Calculated properties

crystal  symmetry  case  method  result
CdI2-type RhTe2  -  -  Ziman's formula (on r2SCAN's electron-phonon coupling, with PBEsol's spin-orbit correction)  (1/ρ)(dρ/dT) of the phonon-limited resistivity at room temperature in r2SCAN with any SOC correction 0.348 % per K
tetragonal ScAl2Ge  I4/mmm  -  anisotropic Eliashberg theory in PBEsol  anisotropic Eliashberg T_c 0.0 K
tetragonal ScPd2In4  P4/mmm  -  r²SCAN  elastic shear modulus 40 GPa; E 106 GPa
(332)-oriented tetragonal Ta2B surface  I4/mcm  -  r²SCAN  workfunction 4.38 eV
triclinic Na2Zn11Mo12O48  P1  -  HSE  calculated bandgap energy 5.12 eV
tetragonal Cu2MgGeTe4  I-42m  gap: own, wavelength: 193, period: 100, width: 30, height: 150  r2SCAN+rVV10, with independent particles  film n at 193 nm 1.69; film extinction coefficient at 193 nm 2.23
monoclinic NaSn4S8  C2/m  -  a learned potential, harmonic, on a structure that the potential relaxed and DFT didn't  wavenumber of the lowest-lying q = 0 optical phonon computed with an ML potential (negative for an unstable mode) 67 cm-1; MLIP highest zone-center phonon frequency without the non-analytical correction 337 cm-1; lowest phonon frequency at cell-doubling wavevectors from a machine-learning potential (negative if imaginary) 19 cm-1; highest phonon wavenumber calculated with a machine-learning force field 351 cm-1
monoclinic CaCd2Te3  Cc  -  r2SCAN+rVV10  mean atomic volume 37.5 Å³/atom
monoclinic TiSnSi  C2/c  -  Eliashberg theory (on r2SCAN's linear response, with PBEsol's spin-orbit correction)  electron–phonon coupling constant times mean square phonon energy (r2SCAN, including any spin–orbit correction) 179 meV²; r2SCAN logarithmically averaged phonon energy ħω_log, with the spin-orbit coupling correction if any 14.7 meV
(100)-oriented orthorhombic SrCuScTe3 surface  Pnma  -  r²SCAN  γ_surf 0.41 J m-2
hexagonal Nb4SiC3  P63/mmc  -  r²SCAN  r2SCAN plasma frequency 4.19 eV; r2SCAN resistivity of a square wire of width 8 nm at room temperature 45.1 μΩ cm; Ziman resistivity ρ_e-ph at T = 77 K (r²SCAN) 5.72 μΩ cm; r2SCAN Drude scattering time τ at room temperature 5.5 fs; temperature coefficient of the phonon-limited resistivity at room temperature in r2SCAN 0.415 % per K; ratio of the largest to the smallest principal resistivity calculated with r2SCAN 1.68
monoclinic CaAl2O4  P21/m  -  r2SCAN+rVV10  static dielectric constant ε_0 9.6